1. paraelectric cesium dihydrogen phosphate: HSE06 calculated least direct gap 7.39 eV